4H-SiC, pair made of S replacing C and P replacing Si (S_C–P_Si), 4H, q = +1, Cs symmetry | HSE06 at r²SCAN's lattice | mean distance from P to 3 C neighbours (for the defect's P) 1.806 Å